{"compound": "MnCoPd2Ni2", "space_group": "P2/m", "method": "HSE06", "remark": "doubtful", "cell volume per atom [Å^3/atom]": 13.6}